First-principles data

indium-doped wurtzite Ga$_{0.75}$Sc$_{0.25}$N (2.08% of cation sites), σ = 0, monodomain, single SQS configuration, Ga$_{35}$Sc$_{12}$InN$_{48}$ | PBEsol (remark: not checked against measurements) | C$_{11}$ 283 GPa | C$_{12}$ 134 GPa | C$_{13}$ 115 GPa | C$_{33}$ 254 GPa | C$_{44}$ 74 GPa